Calculated properties

crystal & system & functional & remark & thermodynamically stable charge state with E$_F$ at the 4H-SiC valence band maximum [e] & stable charge q for a Fermi energy at the 4H-SiC conduction-band edge [e] \\
\hline
an O vacancy with added H near the interface of nitrided SiO2 on the polar faces of 4H-SiC & 0.9 Å into the amorphous SiO2 from interface 1, the Si face, (0001), of 4H-SiC against nitrided SiO2 & HISS & one site in one model; shallow levels aren't counted; probably a metastable form & 3 & -1 \\